When the (100) surface of IrSbTe (Pca21) (6.4 Å film) is calculated with PBEsol, the mean NN distance is 2.579 angstrom, the film thickness t from the outermost nuclear positions is 4.729 angstrom and the minimum distance between any two atoms is 2.566 angstrom.
When the (10-10) surface of TiCrP (P-62m) (16.6 Å film) is calculated with PET-OMat-S (machine-learned potential), the specific surface energy is 2.36 J/m2.
We ran r²SCAN on InGaSSe (P-6m2) and found that its theoretical energy gap is 1.03 eV.
When corundum-type rhodium(III) oxide is calculated with PBEsol, the theoretical widest DOS gap near the Fermi level EF is 0.617 eV and the theoretical ε(lowest unoccupied) − ε(highest occupied) is 0.617 eV. Experimentally, it has an optical gap of 1.22 eV (Rh2O3-I, corundum, indirect, weak transition near 830 nm, reflectance).
When a 2D form of tin monoxide (SnO) is calculated with HSE06, the electron affinity (EA) is 2.10 eV.
When Li on the Mg site (Li_Mg) (3-fold site) in As1 I1 Mg2 (#156) (1 in every 18, with -0.75% equibiaxial strain parallel to (0001) in the ordered crystal's frame) is calculated with PBE (remark: doubtful: it includes the strain energy of another functional's geometry), the substitution energy is 0.84 eV.
We ran SevenNet-0 (machine-learned potential) on Ni substituting for Fe in bcc Fe (Im-3m) (1 in 32) and found that its substitution energy is -0.31 eV.
We ran PBEsol on a neutral C-on-Si antisite defect (C_Si) (site 1 of 4) in C3 Mo1 Si2 (#156) (supercell of 48 atoms) and found that its mean radial displacement of the defect's first coordination shell (positive outward) is -0.202 angstrom and its maximum change in position of a host atom is 0.232 angstrom.